DFT results

zircon (ZrSiO₄), defect pair of the oxygen vacancy and oxygen-site fluorine (V(O)–F(O)), charge -1, atom: Zr with 6 O at 2.12 to 2.30 Å and 1 F at 2.28 Å, 2.3 Å from the defect by r²SCAN ΔSCF (remark: such values missed their lab check, which had only other elements; less sure, as charge may have moved towards the hole) -> ΔEB(Zr 3d) relative to the perfect crystal -1.60 eV, core-hole screening component of the zirconium 3d XPS chemical shift vs. the defect-free crystal -0.84 eV
monoclinic ZrO2 (space group P21/c), La on Zr's site next to a vacancy of O, charge +1, on the O site with 3 Zr at 2.05 to 2.16 Å, atom: Zr with 6 O at 2.04 to 2.16 Å, 2.3 Å from the defect by HSE06 ΔSCF on r²SCAN geometries (remark: such values missed their lab check, which had only other elements) -> ΔEB(Zr 3d) relative to the perfect crystal 0.40 eV
HfZrO4 (space group Pc), La on Hf's site next to a vacancy of O, polar orthorhombic phase, Hf and Zr in alternate (001) planes, charge +1, on the O site with 2 Hf at 2.04 to 2.13 Å and 1 Zr at 2.17 Å, atom: Zr with 6 O at 2.02 to 2.17 Å, 2.4 Å from the defect by PBEsol ΔSCF on r²SCAN geometries (remark: such values missed their lab check, which had only other elements) -> ΔEB(Zr 3d) relative to the perfect crystal 0.13 eV
interface model of orthorhombic Hf₀.₅Zr₀.₅O₂(100) on a-SiO₂, Zr atom (bonded to 1 F at 2.13 Å and 6 O at 2.13 to 2.34 Å; bonded to the added F; 1.6 Å into the orthorhombic Hf0.5Zr0.5O2 from the interface) at an O vacancy with added F (charge 0; spin moment 1 μB; 0.7 Å into the orthorhombic Hf0.5Zr0.5O2 from the interface) in a stack by HSE06 ΔSCF (remark: atoms' shifts narrowly missed their lab check; one small model of the interface; the alloy is an ordered stand-in; the mean of any spin-split line) -> Zr 3d BE shift vs. the same atom without the defect -1.51 eV